Calculated properties

Within DFT-HSE06, yttrium copper germanide (Y2CuGe) (Amm2) is found to have a lowest zone-centre optic mode frequency (negative when imaginary) of 110.0 1/cm.
Within HSE06+D3(BJ), ZrTa3Si4Te4 (I4mm) (+2.4% biaxial strain in the (001) plane) is found to have a V/N of 20.1 Å3/atom.